Simulation summary

MnNbO4 in I-4m2, (100) surface, 7.8 Å film by AM05 => density of states within about 0.2 eV of the Fermi energy 0.201 states/eV per atom, spin polarisation near the Fermi level 99.92 %, maximum site-projected spin moment 3.660 μ_B